Simulation summary

| formula | space group | case | theory | E_surf [J/m2] |
|---|---|---|---|---|
| Cd5TeS4 | I-4m2 | (1110) surface, ending in Cd5TeS4 over Cd5TeS4 | r2SCAN+rVV10 | 0.50 |
| Au₂P₃ | C2/m | (1 1 1)-oriented surface, terminated by a half-occupied layer of Au, with P beneath | r²SCAN | 0.65 |